Calculated properties

Au₂K₃CsAs₂ (Pm, no. 6) by MACE-MPA-0 (machine-learned potential) → shear modulus (VRH average) 6.14 GPa, Hill-averaged Young's modulus 16.54 GPa, Poisson's ratio (Voigt–Reuss–Hill average) 0.347, speed of sound (longitudinal, polycrystalline) 2.284 km/s, v_t (polycrystal) 1.104 km/s, Debye temperature from elastic constants 115.5 K
Mo₃WN₄ (Cmm2, no. 35) by PET-OMat-S (machine-learned potential) → shear modulus (VRH average) 135.3 GPa, Hill-averaged Young's modulus 359.9 GPa, Poisson's ratio (Voigt–Reuss–Hill average) 0.330, speed of sound (longitudinal, polycrystalline) 7.053 km/s, v_t (polycrystal) 3.551 km/s, Debye temperature from elastic constants 546.5 K
TlAsSe₂ (R3m, no. 160) by GGA-PBEsol → shear modulus (VRH average) 22.85 GPa, Hill-averaged Young's modulus 58.78 GPa, elastic constant C11 76.82 GPa, elastic constant C12 28.55 GPa, elastic constant C13 31.54 GPa
AlGaNP (P4̄m2, no. 115) by HSE → shear modulus (VRH average) 74.45 GPa, Hill-averaged Young's modulus 187.2 GPa, elastic constant C11 249.4 GPa, elastic constant C12 45.44 GPa, elastic constant C13 96.51 GPa, elastic constant C33 180.9 GPa
Pd₃Zr (I4/mmm, no. 139) by PET-OMAD-S (machine-learned potential) → shear modulus (VRH average) 72.55 GPa, Hill-averaged Young's modulus 190.9 GPa, elastic constant C11 235.4 GPa, elastic constant C12 142.8 GPa, elastic constant C13 137.3 GPa, elastic constant C33 246.0 GPa
Ra2AsI (R-3m) by GGA-PBEsol → shear modulus (VRH average) 12.82 GPa, Hill-averaged Young's modulus 32.81 GPa, elastic constant C11 44.47 GPa, elastic constant C12 14.58 GPa, elastic constant C13 17.95 GPa
CdHg2Zn2Se5 (I-4m2) by LDA → shear modulus (VRH average) 19.75 GPa, Hill-averaged Young's modulus 53.56 GPa, elastic constant C11 93.04 GPa, elastic constant C12 37.13 GPa, elastic constant C13 54.37 GPa, elastic constant C33 79.52 GPa
Mo2IrAl9 (P312) by PET-MAD-S 1.6 (machine-learned potential) → shear modulus (VRH average) 81.77 GPa, Hill-averaged Young's modulus 202.2 GPa, elastic constant C11 217.8 GPa, elastic constant C12 90.58 GPa, elastic constant C13 65.69 GPa, elastic constant C33 274.4 GPa